DFT results

Task: estimate the PET-OMAD-S (machine-learned potential) result for Zr5MoN6 [No. 164].
Answer: energy of formation -1.7 eV per atom